First-principles data

According to r2SCAN molecular dynamics, the recoil ejection of SiF2 from the surface of clean Si(100)-p(2×2) (buckled dimers) + 5.1 HF/nm² (single trajectory, recoil energy 5.607 eV, whole SiF2 group kicked along the outward surface normal, 2 Si–Si bonds to the surface, group's Si atom 1.37 Å below the topmost atom, 1.18 nm² cell, 0 K) has a net spin moment inside the atomic spheres of the SiF2 at 13.3 fs of 0.00 Bohr magnetons, a net spin moment inside the atomic spheres of the SiF2 at 28.3 fs of 0.00 Bohr magnetons, a net spin moment inside the atomic spheres of the SiF2 at 47.8 fs of 0.00 Bohr magnetons, a net spin moment inside the atomic spheres of the SiF2 at 83.8 fs of 0.17 Bohr magnetons, a net spin moment inside the atomic spheres of the SiF2 at 155.8 fs of 0.00 Bohr magnetons and a net spin moment inside the atomic spheres of the SiF2 at 220.3 fs of 0.00 Bohr magnetons.